Calculated properties

HSE06 gives orthorhombic NiPd$_3$Sb$_2$ [Cmc2$_1$] a computed band gap of 0.00 eV.

GW (G0W0 from r2SCAN) gives triclinic LaNiO$_2$(O$_2$) [P$\bar{1}$] a computed band gap of 1.86 eV.